Calculated properties

formula; space group; method; density [g/cm³]; energy above competing phases [meV/atom]; cohesive energy [eV/atom]
KCdP; #187; DFT (r2SCAN); 3.58; 18; 2.23